Simulation summary

1. NaHg2In2 (I4/mmm), (103) surface: DFT-r2SCAN surface energy γ 0.30 J/m²
2. La3Cu4As4O2(1 0 5) (I4/mmm): DFT-r2SCAN surface energy γ 0.78 J/m²
3. InSiSe3(0001) (P-31m): r2SCAN+rVV10 surface energy γ 0.14 J/m²
4. PrZn2P2(10-12) (P-3m1): DFT-r2SCAN surface energy γ 0.65 J/m²
5. RuNbO4(3 1 0) (I4_1md): DFT-r2SCAN surface energy γ 1.42 J/m²
6. Heusler Pd2HfIn(3 3 1): DFT-r2SCAN surface energy γ 1.59 J/m²
7. ordered KTa0.75Nb0.25O3(10-14) (R-3m): DFT-r2SCAN (remark: may be polar) surface energy γ 1.18 J/m²
8. Sr2La2Cr3SbO12(0 0 1) (C2/m): DFT-r2SCAN surface energy γ 1.27 J/m²
9. HgTe (F-43m), (210) surface: r2SCAN+rVV10 surface energy γ 0.35 J/m²
10. ordered GaAl2O5(1 0 0) (Pnnm): DFT-r2SCAN surface energy γ 1.00 J/m²
11. rutile SnO2 (P42/mnm), (310) surface: r2SCAN+rVV10 surface energy γ 1.88 J/m²
12. Ca3BiO6(11-23) (R-3): DFT-r2SCAN surface energy γ 0.58 J/m²